Within PBEsol, a (110) slab of Heusler AlRu2Nb (4.3-Å-thick slab) is found to have a γ_surf of 2.67 J m⁻².
Within PBEsol, C_N⁰ in Zr2CN (space group P4/nmm, #129) (supercell size: 32 atoms, reference: pure elements) is found to have a formation enthalpy of 1.98 eV.
A (111) slab of gray tin (tin) (hydrogen-terminated film, 3.8 Å thick) was studied in r²SCAN+rVV10, where its ionisation energy equals 5.07 eV.
MgAl3B8 (space group P6/mmm) was studied in LDA (VWN) (remark: doubtful), where its density of states N(E) averaged over approximately EF ± 0.4 eV equals 0.109 states/eV per atom.